1. Pd₂CoNiSb₈ in P-1: r2SCAN lattice constant a 6.347 Å, lattice constant b 6.404 Å, lattice constant c 6.411 Å, density 8.316 g/cm³, mean distance to the nearest neighbour 2.566 Å, shortest distance from Sb to its first shell of neighbours 2.512 Å
2. C₄H₆N₂S₄ in P-1, pressure: 1 GPa: HSE06+D3 lattice constant a 5.950 Å, lattice constant b 8.143 Å, lattice constant c 9.190 Å, density 1.758 g/cm³, mean distance to the nearest neighbour 1.267 Å, mean distance from the S site to its first shell of neighbours 1.681 Å
3. Hf₃O₅ in C2/c: r2SCAN volume 13 Å³/atom
4. Bi₂VAlO₆ in P4/mmm: PBEsol energy of formation -1.9 eV/atom
5. TiPt₂Al in P4/mmm, (001) biaxial strain, ε_∥ = -3%, ε_⊥ = 0: PET-MAD-S 1.6 (machine-learned potential) (remark: without LO-TO splitting) top optical phonon 376 cm-1
6. Ag₅Pd₃ in Amm2: PET-OMat-S (machine-learned potential) lowest optical phonon at the zone centre (negative if imaginary) 74.41 cm⁻¹
7. Mn₂RuC₆N₆ in P-31m: r2SCAN calculated smallest direct gap 3.225 eV
8. SrMgZnF₆ in P312: HSE06 calculated smallest direct gap 7.811 eV